HSE06 hybrid DFT gives O-site vacancy in 5:1 In:Ge amorphous oxide (cation atomic ratio) (mean of 6 O sites, each with 2 In + 1 Ge nearest neighbours) (remark: a learned potential made the glass; probably too shallow; leaves out levels buried in the valence band; some of its traps are shallow in r2SCAN, and may ionise in a larger cell) an occupied KS defect level relative to the CBM, charge state 0 of -1.43 eV.